Simulation summary

We ran r²SCAN on the tetragonal U2Rh2In (100) surface (P4/mbm) (slab thickness = 11.3 Å) and found that its total magnetic moment per atom is 0.88 μ_B/atom. When S incorporated on the Se sublattice (S_{Se}) (site 2 of 3) in trigonal TiMoSe3Te (P3m1) (1/12 substitution) is calculated with MACE-MPA-0 (machine-learned potential) (remark: doubtful: it includes the strain energy of another functional's geometry), the substitutional energy is -0.11 eV. We ran r²SCAN on tetragonal V8MoW3Ni4 (I4/mmm) and found that its density is 10.14 g/cc, its nearest-neighbor distance averaged over all atoms is 2.577 Å, its a-axis lattice constant is 8.251 Å, its length of lattice vector c is 6.204 Å, its average distance between Mo and its 14 nearest neighbours is 2.750 Å and its average distance between W and its 14 nearest neighbours is 2.752 Å. We ran HSE06 on a neutral vacancy on the Mg sublattice (V_{Mg}) in monoclinic MgCd2HgS4 (Pm) (32 atoms per supercell, pure elements as reference) (remark: doubtful: it includes the strain energy of another functional's geometry) and found that its energy of formation is 6.92 eV. When Na incorporated on the Zr sublattice (Na_{Zr}) (12-fold site) in tetragonal Zr5Te4 (I4/m) (1/15 substitution) is calculated with PBEsol, the substitutional energy is 1.95 eV. We ran PBEsol on monoclinic CaTl2Br4 (C2/m) and found that its volume is 33.2 Å³ per atom. We ran PBEsol on rhombohedral Ca3Ag7Zn2 (R-3m) and found that its bulk modulus is 73 GPa. When Se incorporated on the S sublattice (Se_{S}) in NaCl-type YS (doped with 25% selenium) is calculated with HLE17, the density of states within about 0.4 eV of the Fermi energy is 0.499 states/eV per atom. We ran PBEsol on the tetragonal WPtNi (110) surface (I4mm) (slab thickness = 5.8 Å) and found that its WF is 5.03 eV. When the tetragonal Ti2RuNiSb2 (110) surface (I-42d) (slab thickness = 8.5 Å) is calculated with HISS, the VBM depth below vacuum is 4.65 eV. We ran r²SCAN on monoclinic Rb2SrZn2SeS3 (Cm) and found that its electron effective mass m* is 0.29 m_e. When In incorporated on the Al sublattice (In_{Al}) in monoclinic WAlO4 (C2/m) (1/8 substitution) is calculated with r²SCAN (remark: doubtful: the cells may differ in a second way, such as a distortion that only some of them made, so their differences needn't come from the stated change), the computed maximum gap around the Fermi energy is 1.305 eV and the computed energy gap between occupied and unoccupied states is 1.305 eV. We ran r²SCAN on the monoclinic Fe5C2 (001) surface (C2/c) (slab thickness = 9.7 Å) (remark: doubtful) and found that its WF is 4.25 eV. We ran BEEF-vdW on monoclinic La5NO2Se2S2 (C2/m) (remark: doubtful: it includes the strain energy of another functional's geometry) and found that its formation energy is -2.54 eV/atom. When the tetragonal ScMnPt2 (100) surface (I4/mmm) (slab thickness = 6.1 Å) is calculated with vdW-DF (remark: doubtful: it includes the strain energy of another functional's geometry), the specific surface energy is 1.52 J/m². We ran rVV10 on a 2D sheet of monoclinic W3MoS4Te4 (Cm) (2-layer stack) and found that its cleaving energy is 0.40 J/m². When a 2D sheet of orthorhombic SnTe (Pnma) (3-layer stack) is calculated with r²SCAN+rVV10, the cleaving energy is 0.50 J/m². When the orthorhombic ScAu3 (001) surface (Pmmn) (slab thickness = 10.0 Å) is calculated with r²SCAN, the computed electronic band gap is 0.00 eV. We ran HSE06 on W3Mo3Al2 (Pmm2) and found that its volume is 15.1 Å³ per atom. When tetragonal MgPd2Zn (P4/mmm) is calculated with PBEsol, the bulk modulus is 134 GPa. When Mo2Ir3Si4 (Imm2) is calculated with r²SCAN, the density is 10.07 g/cc, the nearest-neighbor distance averaged over all atoms is 2.483 Å, the a-axis lattice constant is 4.089 Å, the cell parameter along the b axis is 12.26 Å, the length of lattice vector c is 5.795 Å and the average distance between Ir and its 8 nearest neighbours is 2.505 Å. When rhombohedral LuBiO2 (R-3m) is calculated with HSEsol, the computed electronic band gap is 0.00 eV. We ran r²SCAN on a 2D sheet of tetragonal Ni5GeS2 (I4/mmm) (1L nanosheet) and found that its density of states within about 0.2 eV of the Fermi energy is 0.617 states/eV per atom. When trigonal PbMn2Cl6 (P-31m) is calculated with HSE06, the total magnetic moment per atom is 1.11 μ_B/atom. When the (100) surface of La2Ir2Pt2P3 (I-4m2) (8.2 Å film) is calculated with HSE06 (remark: doubtful: it includes the strain energy of another functional's geometry), the specific surface energy is 1.59 J/m². When the (010) surface of Li2O (Pnma) (7.7 Å film) is calculated with PBEsol, the electron affinity χ is 1.23 eV. When the monoclinic ScZr2Au6 (010) surface (C2/m) (slab thickness = 23.0 Å) is calculated with HISS (remark: doubtful: it includes the strain energy of another functional's geometry), the specific surface energy is 1.09 J/m². When monoclinic Hf2Zr4Nb2CN7 (Cm) (dopants on mutually distant sites) is calculated with optB88-vdW, the density of states within about 0.4 eV of the Fermi energy is 0.359 states/eV per atom. When Cu incorporated on the Pd sublattice (Cu_{Pd}) (site 2 of 2) in orthorhombic Ba2CaPd3O6 (Fmmm) (1/6 substitution) is calculated with HSE06, the a-axis lattice constant is 8.678 Å, the cell parameter along the b axis is 11.54 Å, the length of lattice vector c is 14.98 Å, the mean distance between the dopant and its 4 nearest neighbours is 1.973 Å and the atomic volume change ΔΩ/Ω0 is -0.841 %. When trigonal YTlGeBr6 (P312) is calculated with PET-OMat-S (machine-learned potential) (remark: without LO-TO splitting), the top zone-centre optical mode is 190 cm-1. We ran PBEsol on a neutral vacancy on the Au sublattice (V_{Au}) (4-fold site) in trigonal Sr3Mg2Au4Ga2 (P-3m1) (33-atom simulation cell) and found that its density of states within about 0.4 eV of the Fermi energy is 0.543 states/eV per atom. When a 2D sheet of monoclinic SnTeS4 (C2/m) (3-layer stack) is calculated with r²SCAN+D3(BJ), the cleaving energy is 0.31 J/m².